Simulation summary

BiTi2Sb3 (space group Fmm2), +1% biaxial strain in the (001) plane, other dimensions held
functional: HSE06
calculated bandgap energy: 0.00 eV